DFT results

r2SCAN ΔSCF on r2SCAN+rVV10 geometries predicts that a surface Zn atom (bonded to 4 O; 1.3 Å below the adsorbate-free surface's top heavy atom; one of 2 alike) beside intact adsorbed N2H4 on hydroxylated (0001) surface of wurtzite ZnO with 5.6 bridging OH groups per nm² (adsorbed at a surface density of 0.92 × 10¹⁴ per cm²) (remark: the slab has an unscreened polarization field; a bond of the surface opens) has a final-state component of the Zn 2p3/2 CLS (referenced to the substrate line) of 0.26 eV.